Calculated properties

1. amorphous Si-O-C network in which 9% of the atoms are C and none are H (model stoichiometry Si42C10O64), one He atom, bottleneck geometry for a single cell: centre to nearest atom of the empty glass 2.43 Å, ring composition 9 Si and 9 O, shortest guest–glass separation He···O 2.46 Å: transition-state theory on r²SCAN+rVV10 (remark: not checked against measurements; the glass is a bond-switching model; uncertain by an order of magnitude or more; a real film may be far more permeable) log₁₀ gas permeability in mol·m/(m²·s·Pa), that cell, dilute limit, 25 °C -14.3, log₁₀ gas permeability in mol·m/(m²·s·Pa), that cell, dilute limit, 200 °C -13.8, log₁₀ gas permeability in mol·m/(m²·s·Pa), that cell, dilute limit, 400 °C -13.5, log₁₀ gas permeability in mol·m/(m²·s·Pa), that cell, dilute limit, 900 °C -13.2
2. low-density SiO2 glass, one CO2 molecule, bottleneck geometry for a single cell: centre to nearest atom of the empty glass 3.01 Å, shortest guest–glass separation C···O 3.00 Å: transition-state theory on r²SCAN+rVV10 (remark: not checked against measurements; the glass is a bond-switching model; may hold only below about 10^4 Pa; what the saddle joins is unconfirmed; a lower path may be missing; the top is approximate, as no saddle converged; uncertain by an order of magnitude or more; a real film may be far more permeable) log₁₀ gas permeability in mol·m/(m²·s·Pa), that cell, dilute limit, 25 °C -9.9
3. a-C:H with 36 at.% H (modeled as C96H54), one He atom: transition-state theory on r²SCAN on r²SCAN+rVV10 geometries (remark: not checked against measurements; the glass is a bond-switching model; uncertain by an order of magnitude or more; a real film may be far more permeable) log10 of the permeation coefficient in mol/(m·s·Pa) (low-pressure limit, 25 °C, median of 5 cells) -22.4, log10 of the permeation coefficient in mol/(m·s·Pa) (low-pressure limit, 200 °C, median of 5 cells) -19.0, log10 of the permeation coefficient in mol/(m·s·Pa) (low-pressure limit, 400 °C, median of 5 cells) -17.3
4. InGaZnO4 with an amorphous structure, one H2O molecule: transition-state theory on rev-vdW-DF2 on r²SCAN+rVV10 geometries (remark: not checked against measurements; a learned potential made the glass; for the intact gas, which may also react with the glass; may be too low, as a cell with no path isn't counted; uncertain by an order of magnitude or more; a real film may be far more permeable; in some cells the gas reacts beyond the saddle) log10 of the permeability in mol/(m s Pa) (dilute gas, 25 °C, median from one cell) -63.3, log10 of the permeability in mol/(m s Pa) (dilute gas, 200 °C, median from one cell) -45.9, log10 of the permeability in mol/(m s Pa) (dilute gas, 400 °C, median from one cell) -37.1
5. PSG with a cation fraction P/(P + Si) of 1/9 (model Si32P4O74), one CH4 molecule: transition-state theory on r²SCAN+rVV10 (remark: not checked against measurements; the glass is a bond-switching model; uncertain by an order of magnitude or more; a real film may be far more permeable; in some cells the gas only turns or shifts at the saddle, or counted from a lower form of the glass, or one of the path's saddles is unconfirmed, so the barrier may be too low) log10 of the permeation coefficient in mol/(m·s·Pa) (low-pressure limit, 25 °C, median of 5 cells) -37.8, log10 of the permeation coefficient in mol/(m·s·Pa) (low-pressure limit, 200 °C, median of 5 cells) -29.6, log10 of the permeation coefficient in mol/(m·s·Pa) (low-pressure limit, 400 °C, median of 5 cells) -25.3, log10 of the permeation coefficient in mol/(m·s·Pa) (low-pressure limit, 900 °C, median of 5 cells) -20.9
6. methyl-terminated OSG (SiCOH) with Me/Si ≈ 0.67 (Si27C18O45H54 cell), one CO2 molecule: transition-state theory on PBE0-D3(BJ) on r²SCAN+rVV10 geometries (remark: not checked against measurements; the glass is a bond-switching model; uncertain by an order of magnitude or more; a real film may be far more permeable; in some cells one of the path's saddles is unconfirmed, so the barrier may be too low, or a lower path may be missing, or what the saddle joins is unconfirmed, or the top is approximate, as no saddle converged) log10 of the permeation coefficient in mol/(m·s·Pa) (low-pressure limit, 25 °C, median of 5 cells) -16.7, log10 of the permeation coefficient in mol/(m·s·Pa) (low-pressure limit, 200 °C, median of 5 cells) -16.1, log10 of the permeation coefficient in mol/(m·s·Pa) (low-pressure limit, 400 °C, median of 5 cells) -15.7
7. organosilicate glass (SiCOH) with one methyl group to three Si (modelled as Si30C10O55H30), one H2 molecule, at one cell's bottleneck, centred 2.27 Å from the nearest atom of the undisturbed glass, closest contact H to H 2.19 Å: transition-state theory on r²SCAN+rVV10 (remark: not checked against measurements; the glass is a bond-switching model; the gas only turns or shifts at the saddle; the top is approximate, as no saddle converged; uncertain by an order of magnitude or more; a real film may be far more permeable) log₁₀ gas permeability in mol·m/(m²·s·Pa), that cell, dilute limit, 25 °C -15.5, log₁₀ gas permeability in mol·m/(m²·s·Pa), that cell, dilute limit, 200 °C -14.5, log₁₀ gas permeability in mol·m/(m²·s·Pa), that cell, dilute limit, 400 °C -13.9
8. hybrid organosilica glass (SiCOH) with CH2 substituted for one in four bridging oxygens (simulation cell Si32C16O48H32), one triplet O2 molecule: transition-state theory on r²SCAN+rVV10 (remark: not checked against measurements; the glass is a bond-switching model; the search can miss sites where the gas takes an electron or reacts; uncertain by an order of magnitude or more; a real film may be far more permeable) log10 of the permeation coefficient in mol/(m·s·Pa) (low-pressure limit, 25 °C, median of 5 cells) -21.6, log10 of the permeation coefficient in mol/(m·s·Pa) (low-pressure limit, 200 °C, median of 5 cells) -19.0, log10 of the permeation coefficient in mol/(m·s·Pa) (low-pressure limit, 400 °C, median of 5 cells) -17.6
9. hydrogenated amorphous silicon carbide (SiC:H) with 42% H (modelled as Si40C44H60), one He atom, at one cell's bottleneck, in a ring of 14 Si and 14 C atoms, centred 1.23 Å from the nearest atom of the undisturbed glass, closest contact He to H 1.78 Å: transition-state theory on r²SCAN+rVV10 (remark: not checked against measurements; the glass is a bond-switching model; uncertain by an order of magnitude or more; a real film may be far more permeable) log₁₀ gas permeability in mol·m/(m²·s·Pa), that cell, dilute limit, 25 °C -24.0, log₁₀ gas permeability in mol·m/(m²·s·Pa), that cell, dilute limit, 200 °C -20.1, log₁₀ gas permeability in mol·m/(m²·s·Pa), that cell, dilute limit, 400 °C -18.0
10. amorphous HfSiO4, one H2O molecule: transition-state theory on PBE0-D3(BJ) on r²SCAN+rVV10 geometries (remark: not checked against measurements; a learned potential made the glass; may hold only below about 10^-9 Pa; for the intact gas, which may also react with the glass; uncertain by an order of magnitude or more; a real film may be far more permeable; in some cells a lower path may be missing, or the barrier is only a lower bound for its path, or the gas only turns or shifts at the saddle, or one of the path's saddles is unconfirmed, so the barrier may be too low) log10 of the permeation coefficient in mol/(m·s·Pa) (low-pressure limit, 25 °C, median of 5 cells) -23.6
11. Si44O66 model of amorphous SiOₓ with x = 1.5, one H2 molecule, bottleneck geometry for a single cell: centre to nearest atom of the empty glass 1.86 Å, ring composition 8 Si and 7 O, shortest guest–glass separation H···O 2.23 Å: transition-state theory on r²SCAN+rVV10 (remark: not checked against measurements; the glass is a bond-switching model; uncertain by an order of magnitude or more; a real film may be far more permeable) log₁₀ gas permeability in mol·m/(m²·s·Pa), that cell, dilute limit, 25 °C -25.7, log₁₀ gas permeability in mol·m/(m²·s·Pa), that cell, dilute limit, 200 °C -20.9, log₁₀ gas permeability in mol·m/(m²·s·Pa), that cell, dilute limit, 400 °C -18.5, log₁₀ gas permeability in mol·m/(m²·s·Pa), that cell, dilute limit, 900 °C -15.9
12. hydrogenated amorphous silicon nitride (a-SiN:H, 20 at.% H, Si44N62H26 supercell), one NH3 molecule, bottleneck geometry for a single cell: centre to nearest atom of the empty glass 1.26 Å, ring composition 8 Si and 8 N, shortest guest–glass separation H···N 1.48 Å: transition-state theory on r²SCAN+rVV10 (remark: not checked against measurements; the glass is a bond-switching model; may hold only below about 10^0 Pa; for the intact gas, which may also react with the glass; uncertain by an order of magnitude or more; a real film may be far more permeable) log₁₀ gas permeability in mol·m/(m²·s·Pa), that cell, dilute limit, 25 °C -47.4
13. BPSG with an atomic ratio B:P:Si = 3:2:14 (modeled as Si28B6P4O75), one NO molecule: transition-state theory on PBE0-D3(BJ) on r²SCAN+rVV10 geometries (remark: not checked against measurements; the glass is a bond-switching model; the search can miss sites where the gas takes an electron or reacts; uncertain by an order of magnitude or more; a real film may be far more permeable) log10 of the permeation coefficient in mol/(m·s·Pa) (low-pressure limit, 25 °C, median of 5 cells) -27.5, log10 of the permeation coefficient in mol/(m·s·Pa) (low-pressure limit, 200 °C, median of 5 cells) -22.9, log10 of the permeation coefficient in mol/(m·s·Pa) (low-pressure limit, 400 °C, median of 5 cells) -20.5, log10 of the permeation coefficient in mol/(m·s·Pa) (low-pressure limit, 900 °C, median of 5 cells) -17.9
14. amorphous AlN, one Ne atom: transition-state theory on r²SCAN+rVV10 (remark: not checked against measurements; a learned potential made the glass; uncertain by an order of magnitude or more; a real film may be far more permeable) log10 of the permeation coefficient in mol/(m·s·Pa) (low-pressure limit, 25 °C, median of 5 cells) -82.8, log10 of the permeation coefficient in mol/(m·s·Pa) (low-pressure limit, 200 °C, median of 5 cells) -57.5, log10 of the permeation coefficient in mol/(m·s·Pa) (low-pressure limit, 400 °C, median of 5 cells) -44.7
15. OSG (SiCOH) with one methyl group per Si atom (modeled as Si22C22O33H66), one H2O molecule: transition-state theory on PBE0-D3(BJ) on r²SCAN+rVV10 geometries (remark: not checked against measurements; the glass is a bond-switching model; may hold only below about 10^4 Pa; uncertain by an order of magnitude or more; a real film may be far more permeable; in some cells a lower path may be missing) log10 of the permeation coefficient in mol/(m·s·Pa) (low-pressure limit, 25 °C, median of 5 cells) -14.4
16. a-SiO2 with OH:Si = 1:6 (Si36O75H6 cell), one Xe atom, at the bottleneck found in one amorphous cell, encircled by 9 Si and 9 O atoms, centered 0.57 Å from the closest unperturbed network atom, Xe and H making the closest contact at 2.67 Å: transition-state theory on r²SCAN+rVV10 (remark: not checked against measurements; the glass is a bond-switching model; uncertain by an order of magnitude or more; a real film may be far more permeable) log₁₀ gas permeability in mol·m/(m²·s·Pa), that cell, dilute limit, 25 °C -65.1, log₁₀ gas permeability in mol·m/(m²·s·Pa), that cell, dilute limit, 200 °C -46.4, log₁₀ gas permeability in mol·m/(m²·s·Pa), that cell, dilute limit, 400 °C -37.0
17. ZrO2 with an amorphous structure, one H2 molecule, bottleneck geometry for a single cell: centre to nearest atom of the empty glass 0.8 Å, ring composition 4 Zr and 4 O, shortest guest–glass separation H···O 1.92 Å: transition-state theory on r²SCAN+rVV10 (remark: not checked against measurements; a learned potential made the glass; bonds of the glass change; for the intact gas, which may also react with the glass; uncertain by an order of magnitude or more; a real film may be far more permeable) log₁₀ gas permeability in mol·m/(m²·s·Pa), that cell, dilute limit, 25 °C -50.1, log₁₀ gas permeability in mol·m/(m²·s·Pa), that cell, dilute limit, 200 °C -36.7, log₁₀ gas permeability in mol·m/(m²·s·Pa), that cell, dilute limit, 400 °C -29.9
18. silicon (amorphous, hydrogenated, 10 at.% H, cell formula H12Si108), one triplet O2 molecule, bottleneck geometry for a single cell: centre to nearest atom of the empty glass 1.32 Å, shortest guest–glass separation O···H 2.11 Å: transition-state theory on r²SCAN+rVV10 (remark: not checked against measurements; a learned potential made the glass; the search can miss sites where the gas takes an electron or reacts; for the intact gas, which may also react with the glass; the gas reacts beyond the saddle; another electronic state may be lower; uncertain by an order of magnitude or more; a real film may be far more permeable) log₁₀ gas permeability in mol·m/(m²·s·Pa), that cell, dilute limit, 25 °C -36.2, log₁₀ gas permeability in mol·m/(m²·s·Pa), that cell, dilute limit, 200 °C -28.5, log₁₀ gas permeability in mol·m/(m²·s·Pa), that cell, dilute limit, 400 °C -24.5
19. Si4O5N2 with an amorphous structure, one Xe atom: transition-state theory on rev-vdW-DF2 on r²SCAN+rVV10 geometries (remark: not checked against measurements; a learned potential made the glass; uncertain by an order of magnitude or more; a real film may be far more permeable) log10 of the permeation coefficient in mol/(m·s·Pa) (low-pressure limit, 25 °C, median of 5 cells) -88.0, log10 of the permeation coefficient in mol/(m·s·Pa) (low-pressure limit, 200 °C, median of 5 cells) -60.8, log10 of the permeation coefficient in mol/(m·s·Pa) (low-pressure limit, 400 °C, median of 5 cells) -47.0, log10 of the permeation coefficient in mol/(m·s·Pa) (low-pressure limit, 900 °C, median of 5 cells) -33.0
20. fluorosilicate glass (SiOF) with 7% F (modelled as Si36F8O68), one HF molecule, at one cell's bottleneck, centred 2.65 Å from the nearest atom of the undisturbed glass, closest contact H to O 2.19 Å: transition-state theory on r²SCAN+rVV10 (remark: not checked against measurements; the glass is a bond-switching model; the gas only turns or shifts at the saddle; uncertain by an order of magnitude or more; a real film may be far more permeable) log₁₀ gas permeability in mol·m/(m²·s·Pa), that cell, dilute limit, 200 °C -11.7, log₁₀ gas permeability in mol·m/(m²·s·Pa), that cell, dilute limit, 400 °C -12.3, log₁₀ gas permeability in mol·m/(m²·s·Pa), that cell, dilute limit, 900 °C -12.8
21. Si3N4 with an amorphous structure, one Ne atom: transition-state theory on r²SCAN+rVV10 (remark: not checked against measurements; a learned potential made the glass; uncertain by an order of magnitude or more; a real film may be far more permeable; in some cells the top is approximate, as no saddle converged) log10 of the permeation coefficient in mol/(m·s·Pa) (low-pressure limit, 25 °C, median of 5 cells) -88.8, log10 of the permeation coefficient in mol/(m·s·Pa) (low-pressure limit, 200 °C, median of 5 cells) -61.2, log10 of the permeation coefficient in mol/(m·s·Pa) (low-pressure limit, 400 °C, median of 5 cells) -47.3, log10 of the permeation coefficient in mol/(m·s·Pa) (low-pressure limit, 900 °C, median of 5 cells) -33.0
22. TiO2 with an amorphous structure, one H2 molecule: transition-state theory on r²SCAN on r²SCAN+rVV10 geometries (remark: not checked against measurements; a learned potential made the glass; for the intact gas, which may also react with the glass; uncertain by an order of magnitude or more; a real film may be far more permeable; in some cells a lower path may be missing) log10 of the permeation coefficient in mol/(m·s·Pa) (low-pressure limit, 25 °C, median of 5 cells) -42.4, log10 of the permeation coefficient in mol/(m·s·Pa) (low-pressure limit, 200 °C, median of 5 cells) -31.8, log10 of the permeation coefficient in mol/(m·s·Pa) (low-pressure limit, 400 °C, median of 5 cells) -26.4
23. Ta2O5 with an amorphous structure, one He atom: transition-state theory on r²SCAN+rVV10 (remark: not checked against measurements; a learned potential made the glass; uncertain by an order of magnitude or more; a real film may be far more permeable; in some cells the barrier is only a lower bound for its path) log10 of the permeation coefficient in mol/(m·s·Pa) (low-pressure limit, 25 °C, median of 5 cells) -27.7, log10 of the permeation coefficient in mol/(m·s·Pa) (low-pressure limit, 200 °C, median of 5 cells) -22.4, log10 of the permeation coefficient in mol/(m·s·Pa) (low-pressure limit, 400 °C, median of 5 cells) -19.7
24. Zr2Al2O7 with an amorphous structure, one He atom, closest guest–host pair He···O at 1.97 Å, in one cell's bottleneck, bounded by a ring of 3 Al, 1 Zr and 4 O and centred 1.66 Å from the nearest atom of the glass without the guest: transition-state theory on r²SCAN+rVV10 (remark: not checked against measurements; a learned potential made the glass; uncertain by an order of magnitude or more; a real film may be far more permeable) log₁₀ gas permeability in mol·m/(m²·s·Pa), that cell, dilute limit, 25 °C -47.7, log₁₀ gas permeability in mol·m/(m²·s·Pa), that cell, dilute limit, 200 °C -35.1, log₁₀ gas permeability in mol·m/(m²·s·Pa), that cell, dilute limit, 400 °C -28.7
25. Nb2O5 with an amorphous structure, one He atom: transition-state theory on rev-vdW-DF2 on r²SCAN+rVV10 geometries (remark: not checked against measurements; a learned potential made the glass; uncertain by an order of magnitude or more; a real film may be far more permeable) log10 of the permeation coefficient in mol/(m·s·Pa) (low-pressure limit, 25 °C, median of 5 cells) -23.6, log10 of the permeation coefficient in mol/(m·s·Pa) (low-pressure limit, 200 °C, median of 5 cells) -19.7, log10 of the permeation coefficient in mol/(m·s·Pa) (low-pressure limit, 400 °C, median of 5 cells) -17.7
26. amorphous SiBCN with 8 at.% H (Si28B24N54C8H10 model), one NH3 molecule, bottleneck geometry for a single cell: centre to nearest atom of the empty glass 1.47 Å, shortest guest–glass separation H···N 1.93 Å: transition-state theory on r²SCAN+rVV10 (remark: not checked against measurements; the glass is a bond-switching model; may hold only below about 10^-8 Pa; for the intact gas, which may also react with the glass; the gas only turns or shifts at the saddle; counted from a lower form of the glass; a lower path may be missing; uncertain by an order of magnitude or more; a real film may be far more permeable) log₁₀ gas permeability in mol·m/(m²·s·Pa), that cell, dilute limit, 25 °C -58.1
27. HfO2 with an amorphous structure, one N2 molecule: transition-state theory on r²SCAN on r²SCAN+rVV10 geometries (remark: not checked against measurements; a learned potential made the glass; for the intact gas, which may also react with the glass; uncertain by an order of magnitude or more; a real film may be far more permeable; in some cells the gas reacts beyond the saddle, or a lower path may be missing, or the gas is partly an ion, which semilocal DFT favours, or the gas only turns or shifts at the saddle) log10 of the permeation coefficient in mol/(m·s·Pa) (low-pressure limit, 25 °C, median of 5 cells) -103.7, log10 of the permeation coefficient in mol/(m·s·Pa) (low-pressure limit, 200 °C, median of 5 cells) -71.0, log10 of the permeation coefficient in mol/(m·s·Pa) (low-pressure limit, 400 °C, median of 5 cells) -54.5
28. hydrogenated amorphous silicon carbonitride (SiCN:H) with 39% H (modelled as Si36N22C28H54), one NH3 molecule, at one cell's bottleneck, in a ring of 13 Si, 10 C and 3 N atoms, centred 1.84 Å from the nearest atom of the undisturbed glass, closest contact H to H 2.01 Å: transition-state theory on r²SCAN+rVV10 (remark: not checked against measurements; the glass is a bond-switching model; may hold only below about 10^4 Pa; uncertain by an order of magnitude or more; a real film may be far more permeable) log₁₀ gas permeability in mol·m/(m²·s·Pa), that cell, dilute limit, 25 °C -22.7